{"compound": "Mg2Pd4Au3", "space_group": "C2/m", "method": "r²SCAN", "interband imaginary permittivity ε″ at 0.5 eV": 60, "interband imaginary permittivity ε″ at 0.75 eV": 41, "interband imaginary permittivity ε″ at 1 eV": 30, "interband imaginary permittivity ε″ at 1.25 eV": 23, "interband imaginary permittivity ε″ at 1.5 eV": 20, "interband imaginary permittivity ε″ at 2 eV": 16}